Crystal  Case  Theory  Remark  (+1/0) charge transition level above the VBM of amorphous HfO2 [eV]
missing O atom near the interface of amorphous HfO2 with amorphous Al2O3  0.9 Å into the amorphous Al2O3 from interface 1, at a site bonded to 2 Al + 1 Hf  DFT (r2SCAN)  one site in one model; a metastable level in HSE06; the same calculation in HSE06 missed its lab check  2.66